DFT results

Crystal; Case; Theory; Remark; Sublimation enthalpy ΔH_sub at 298 K [kJ/mol]
solid Sn(tBu)2(OAc)2; molecular solid crystallizing in P21/c, primitive cell containing 4 formula units; r2SCAN-D4//rev-vdW-DF2; the same calculation in rev-vdW-DF2 missed its lab check on differences between like compounds; 94.9
solid Ba(C5Me5)2(thf)2; molecular solid crystallizing in C2/c, primitive cell containing 4 formula units; r2SCAN-D4//rev-vdW-DF2; the same calculation in rev-vdW-DF2 missed its lab check on differences between like compounds; 165.6
solid In(tBu)3; molecular solid crystallizing in P21/c, primitive cell containing 4 formula units; PBE0-D4//rev-vdW-DF2; the same calculation in rev-vdW-DF2 missed its lab check on differences between like compounds; 75.0
solid C10H24Cl2GeN6 (SMILES CN(C)C(=[N][Ge]([Cl])([Cl])[N]=C(N(C)C)N(C)C)N(C)C); molecular solid crystallizing in P21/c, primitive cell containing 4 formula units; r2SCAN+rVV10//rev-vdW-DF2; the same calculation in rev-vdW-DF2 missed its lab check on differences between like compounds; 138.4
solid Os(tfac)2(CO)2; molecular crystal, P-1, Z = 2 per primitive cell, hypothetical packing taken from the Ru analogue, ordered model of a disordered structure; r2SCAN+rVV10//rev-vdW-DF2; the same calculation in rev-vdW-DF2 missed its lab check on differences between like compounds; 117.2
solid C12H27S3Sb (SMILES CC(C)(C)[S][Sb]([S]C(C)(C)C)[S]C(C)(C)C); molecular crystal, space group P63, 2 formula units per primitive cell, an ordered model of a disordered crystal; r2SCAN-D4//rev-vdW-DF2; the same calculation in rev-vdW-DF2 missed its lab check on differences between like compounds; 106.7
sublimation 1/2 Mn2(C4H14NSi2)4(s) → MnC8H28N2Si4(g) (C4H14NSi2 has SMILES C[SiH](C)[N-][SiH](C)C); molecular solid, space group: P-1, formula units per primitive cell: 1; PBE0-D4//rev-vdW-DF2; "the same calculation in rev-vdW-DF2 missed its lab check on differences between like compounds; the crystal's bond lengths may be wrong, to judge by measurements"; 172.8
solid Pt(C8H8F6NO2)2 (C8H8F6NO2 has SMILES COCCN=C(C=C([O-])C(F)(F)F)C(F)(F)F); molecular crystal, P-1, Z = 2 per primitive cell, hypothetical packing taken from the Pd analogue, ordered model of a disordered structure; PBE0-D4//rev-vdW-DF2; the same calculation in rev-vdW-DF2 missed its lab check on differences between like compounds; 113.6